DFT results

Q: What does DFT (r2SCAN) give for CuMgRh2Y4 [No. 123]?
A: The reflectance (450 nm) is 40 %, the reflectance (550 nm) is 36 %, the reflectance (633 nm) is 38 % and the reflectance (650 nm) is 40 %.

Task: estimate the DFT (r2SCAN) result for AlFeLiMo [No. 216].
Answer: computed band gap 0.00 eV

Task: estimate the DFT (r2SCAN) result for Mo2RuV3 [No. 123].
Answer: plasma frequency 6.11 eV, rms Fermi velocity 5.67 ×10⁵ m/s, resistivity times mean free path 7.87 ×10⁻¹⁶ Ω m², lowest plasma frequency 5.60 eV, highest plasma frequency 6.35 eV and resistivity times mean free path along best axis 7.44 ×10⁻¹⁶ Ω m²

Q: What does r2SCAN+U+rVV10 give for Cl8Cs2Mn3 [No. 12]?
A: The net moment is 0.00 μB/atom.

Q: What does r2SCAN+U give for CsRbCuF4 [Cmcm]?
A: The net moment is 0.00 μB/atom.

Task: estimate the DFT (r2SCAN) result for CoRuSi [No. 129].
Answer: interband ε2 (3 eV) 14 and interband ε2 (5 eV) 8.2

Task: estimate the DFT (r2SCAN) result for CdCuSm [No. 189].
Answer: reflectance (450 nm) 52 %, reflectance (550 nm) 58 %, reflectance (633 nm) 51 % and reflectance (650 nm) 50 %

Q: What does DFT (r2SCAN) give for AlCa2Zn3 [No. 8]?
A: The interband ε2 (0.5 eV) is 58, the interband ε2 (0.75 eV) is 49, the interband ε2 (1 eV) is 43, the interband ε2 (1.25 eV) is 30, the interband ε2 (1.5 eV) is 28 and the interband ε2 (2 eV) is 23.

Task: estimate the r2SCAN+U result for CoLi2O4Tl [No. 121].
Answer: other spins edge below the valence band top 0.42 eV and other spins edge above the conduction band bottom 0.42 eV

Q: What does DFT (r2SCAN) give for TiRhPdAl [I-4m2]?
A: The unscreened plasma energy of free electrons is 2.42 eV, the least unscreened plasma energy over polarisations is 1.90 eV, the lowest plasmon is 13.06 eV, the sunlight absorbed by an opaque piece is 47 %, the daylight through a 10 nm film is 21 % and the width of hyperbolic range is 0.00 eV.

Q: What does DFT (r2SCAN) give for AlMg15 [No. 187]?
A: The energy of formation is 0.01 eV/atom.

Task: estimate the DFT (r2SCAN) result for Ca3Hf3MoN8 [No. 166].
Answer: field gradient Vzz (Ca) -3.13 ×10²¹ V/m², field gradient's asymmetry (Ca) 0.14, quadrupole coupling size (Ca) 3.09 MHz, highest NQR line (Ca) 0.660 MHz, field gradient Vzz (Hf) -9.46 ×10²¹ V/m² and field gradient's asymmetry (Hf) 0.96

Task: estimate the r2SCAN+rVV10 result for Br6InTl2Y [No. 146].
Answer: electron density of states mass 4.6 m_e, effective density of conduction states at 300 K 2.5e+20 per cm³, distance to the next conduction band 0.51 eV, hole mass 1.5 m_e, hole density of states mass 1.8 m_e and effective density of valence states at 300 K 6.2e+19 per cm³

Task: estimate the hybrid DFT (HSE06) result for ClI3Ru [No. 63].
Answer: computed least direct gap 1.06 eV

Task: estimate the DFT (r2SCAN) result for PPtSc2 [No. 38].
Answer: shear modulus 62.7 GPa, Young's modulus 162 GPa, Poisson ratio 0.29, density 7.25 g/cm³, hydrostatic bulk modulus 128 GPa and universal anisotropy index 0.42

Q: What does DFT (r2SCAN) give for Ni2SnY2 [No. 127] (remark: metallic, and in good metals electrons carry most of the heat)?
A: The bulk over shear modulus is 2.46, the longitudinal sound speed is 4.51 km/s, the transverse sound speed is 2.32 km/s, the mean sound speed is 2.59 km/s, the Debye temperature is 285 K and the minimum lattice thermal conductivity is 0.70 W/(m K).

Task: estimate the DFT (r2SCAN) result for Ca2InPd3 [No. 166].
Answer: field gradient Vzz (Ca) 0.22 ×10²¹ V/m², field gradient's asymmetry (Ca) 0.00, quadrupole coupling size (Ca) 0.222 MHz, highest NQR line (Ca) 0.047 MHz, field gradient Vzz (Pd) -10.0 ×10²¹ V/m² and field gradient's asymmetry (Pd) 0.41

Task: estimate the DFT (r2SCAN) result for Rh6IrGa [P4/mmm].
Answer: interband ε2 (3 eV) 19 and interband ε2 (5 eV) 5.8

Q: What does r2SCAN+rVV10 give for Ba2I2Te [No. 164]?
A: The mean Bader charge (Ba) is 1.47 e, the mean Bader charge (Te) is -1.42 e and the mean Bader charge (I) is -0.76 e.

Task: estimate the r2SCAN+U result for NiO9P2Te [No. 62].
Answer: distance to the next valence band of its spin 0.00 eV

Task: estimate the DFT (r2SCAN) result for MgFeIr4Ga2 [P4/mmm].
Answer: mean Bader charge (Mg) 1.63 e, mean Bader charge (Fe) 0.89 e, mean Bader charge (Ir) -1.03 e and mean Bader charge (Ga) 0.80 e

Task: estimate the DFT (r2SCAN) result for Ag3TeS3 [P21/m].
Answer: states at the Fermi level per eV per atom of its element (Ag 4d) 0.089, states at the Fermi level per eV per atom of its element (Te 5s) 0.009, states at the Fermi level per eV per atom of its element (Te 5p) 0.65 and states at the Fermi level per eV per atom of its element (S 3p) 0.29

Q: What does DFT (r2SCAN) give for Cu4InZr [No. 216]?
A: The states at the Fermi level is 0.53 per eV per atom.

Task: estimate the r2SCAN+rVV10 result for the 119Sn Mössbauer spectrum of Pb2CdSnCl8 [P2/m].
Answer: isomer shift against CaSnO3 or SnO2 (Sn) 4.37 mm/s, quadrupole splitting (Sn) -0.32 mm/s, field gradient Vzz (Sn) 3.87 ×10²¹ V/m² and field gradient's asymmetry (Sn) 0.28